DFT results

crystal	system	theory	remark	transition level above valence band of amorphous In2O3 (0/-1) [eV]
O vacancy with added N near the amorphous HfO$_{2}$/amorphous In$_{2}$O$_{3}$ interface	at a depth of 5.4 Å in amorphous HfO$_{2}$ from interface 1	HSE	one site in one model; a metastable level; this method missed its lab check	1.20